DFT results

According to r2SCAN ΔSCF on r2SCAN+rVV10 geometries, a Mo atom (in ClMoO2; bonded to 2 O and Cl, and to Ge of the surface) of the adsorbed product of the step Ge-H* + MoO2Cl2 → Ge-MoO2Cl* + HCl on Ge(111), with one H on each top Ge atom (coverage 0.80 per nm²) (remark: its lab check passed, but had no case like this; its calibration, in a metal, may not carry over; the product may have lower forms; less sure, as electrons probably drifted into a level that the hole pulls down; less sure for a transition metal in a compound) has a core-level Mo 3d5/2 binding energy (from the vacuum level of the adsorbate-free surface, calibrated to one measured line) of 235.36 eV.
According to RPBE ΔSCF on r2SCAN+rVV10 geometries, a surface Mo atom (bonded to H and 10 Mo, and to B of the adsorbate; 0.1 Å above the adsorbate-free surface's top heavy atom; one of 2 alike) beside the adsorbed product of the step B2H6 → H* + B2H5* (B2H6 dissociates at its B-H bond) on bare Mo(110) (coverage 0.89 per nm²) (remark: its lab check passed, but had no case like this; the product may have lower forms) has a core-level Mo 3d5/2 binding energy (from the Fermi level, calibrated to one measured line) of 227.73 eV and a core-level Mo 3d5/2 binding-energy shift (relative to the substrate's own line) of -0.16 eV.